{"formula": "amorphous Al2O3 sandwiched between W(110) electrodes with 6.2 additional O atoms/nm²", "case": "model's only W atom bonded to eight W and one O in the electrode in a stack", "xc": "PBEsol on r2SCAN geometries", "remark": "atoms' shifts narrowly missed their lab check; one small model of the interface; the stack has a lower, rebuilt form", "initial-state W 4f binding energy minus its mean value inside the electrode [eV]": 0.15}
{"formula": "amorphous SiO2 between W(110) electrodes with 1.8 more O per nm²", "case": "model's only W atom bonded to nine W and two O in the electrode in a stack", "xc": "PBEsol on r2SCAN geometries", "remark": "atoms' shifts narrowly missed their lab check; one small model of the interface; the stack has a lower, rebuilt form", "initial-state W 4f binding energy minus its mean value inside the electrode [eV]": 0.21}
{"formula": "orthorhombic Hf0.5Zr0.5O2 between W(001) electrodes with 6.0 more O per nm²", "case": "model's only W atom bonded to eight W and one O in the electrode in a stack", "xc": "PBEsol on r2SCAN geometries", "remark": "atoms' shifts narrowly missed their lab check; one small model of the interface; the stack has a lower, rebuilt form", "initial-state W 4f binding energy minus its mean value inside the electrode [eV]": 0.23}
{"formula": "monoclinic HfO2(010) sandwiched between W(110) electrodes with 5.6 additional O atoms/nm²", "case": "model's only W atom bonded to eight W and one O in the electrode in a stack", "xc": "PBEsol on r2SCAN geometries", "remark": "atoms' shifts narrowly missed their lab check; one small model of the interface", "initial-state W 4f binding energy minus its mean value inside the electrode [eV]": -0.08}